Calculated properties

Cl/GaAs(110) at a coverage of 1.5 atoms/nm² on the initially bare surface, recoil ejection of AsCl from the surface, one run with AsCl recoiling as a unit at an initial 6.19 eV along the outward normal, bound to the surface by 3 As–Ga bonds, its As starting 1.99 Å below the uppermost atom, 1.35 nm² supercell at 0 K by r²SCAN molecular dynamics => attractive force drawing AsCl back to the surface after 201.25 fs 0.53 eV/Å, attractive force drawing AsCl back to the surface after 277.16 fs 0.08 eV/Å